Simulation summary

We ran r²SCAN on the (110) surface of K3BP2 [C2/c] (6.2 Å film) and found that its ionization energy is 2.9 eV. When the (11-20) facet of rhombohedral ZnInAsSe [R3m, #160] (16.7 Å thick film) is calculated with rVV10, the ionization energy is 5.2 eV. We ran r²SCAN on the (100) surface of Zn2VO4 [C2/m] (10.2 Å film) and found that its ionization energy is 5.1 eV. We ran r²SCAN on the (110) facet of orthorhombic CdHgSeTe [Pmc2<sub>1</sub>, #26] (7.7 Å thick film) and found that its ionization energy is 5.5 eV. When an isolated sheet of γ′-GaSe [R-3m, #166] (1 layer thick) is calculated with HSE12s, the ionization energy is 6.4 eV. When GaSe (phase not stated) is measured, the ionisation energy is 5.4 eV. We ran BEEF-vdW on the (100) facet of orthorhombic BaSrCdPBi [Cmc2<sub>1</sub>, #36] (6.9 Å thick film) and found that its ionization energy is 3.7 eV. When the (100) surface of Ga4AlAs5 [Imm2] (6.0 Å film) is calculated with HSE06@PBE, the ionization energy is 5.5 eV. We ran HSE on the (100) facet of orthorhombic Cs<sub>2</sub>TlSb [Imm2, #44] (13.8 Å thick film) and found that its ionization energy is 2.3 eV. We ran TASK on the (010) facet of orthorhombic AcBr<sub>2</sub>I [Cmcm, #63] (12.2 Å thick film) and found that its ionization energy is 6.9 eV. When a sheet of HfZrS2Te2 is calculated with LAK, the ionization energy is 5.1 eV. We ran TM on an isolated sheet of InGeS<sub>3</sub> and found that its ionization energy is 6.4 eV. When the (100) facet of monoclinic K<sub>2</sub>CN<sub>2</sub> [C2/m, #12] (10.9 Å thick film) is calculated with HISS, the ionization energy is 4.3 eV.